DFT results

| compound | system | functional | remark | result |
|---|---|---|---|---|
| reduced-density amorphous InGaZnO4 (ρ = 5.24 g cm⁻³) | Ga atom (bonded to 4 O; 3.98 Å from the defect) at interstitial H (charge -1; as H on metal; nearest metals In at 1.8 Å, Zn at 2.0 Å, Zn at 2.4 Å, Zn at 2.5 Å and In at 3.2 Å) | LAK on r2SCAN geometries | such values missed their lab check; a learned potential made the glass; usually not the lowest form at this charge | quadrupole coupling C_Q of ⁷¹Ga -21.7 MHz |
| a-InGaZnO (In:Ga:Zn = 1:1:2) | Ga atom (bonded to 4 O; 3.57 Å from the defect) at an O vacancy holding one H (charge -1; as H on metal; the missing O was bonded to 2 Ga and 1 Zn; nearest metals In at 1.8 Å, Zn at 2.1 Å, Ga at 2.7 Å, In at 3.0 Å and Ga at 3.1 Å) | LAK on r2SCAN geometries | such values missed their lab check; a learned potential made the glass; it may ionize in a larger cell; metals trap two of the electrons, and in HSE06 such forms are almost never as stable as charge +1 | quadrupole coupling C_Q of ⁷¹Ga 20.7 MHz |
| amorphous In-Ga oxide (In:Ga = 3:1) | Ga atom (bonded to 4 O; 3.77 Å from the defect) at an O vacancy holding one H (charge +1; as H on metal; the missing O was bonded to 2 In and 1 Ga; nearest metals Ga at 1.8 Å, In at 2.6 Å, In at 2.6 Å, Ga at 2.9 Å and In at 3.6 Å) | r2SCAN | such values missed their lab check; a learned potential made the glass | quadrupole coupling C_Q of ⁷¹Ga 12.1 MHz; field-gradient asymmetry η 0.74 |
| Ga2O3 in the amorphous state | Ga atom (bonded to 6 O; 4.00 Å from the defect) at an O vacancy (charge 0; the missing O was bonded to 3 Ga; nearest metals Ga at 1.4 Å, Ga at 1.5 Å, Ga at 2.3 Å, Ga at 3.2 Å and Ga at 3.6 Å) | r2SCAN | such values missed their lab check; a learned potential made the glass | quadrupole coupling C_Q of ⁷¹Ga -17.9 MHz; field-gradient asymmetry η 0.31 |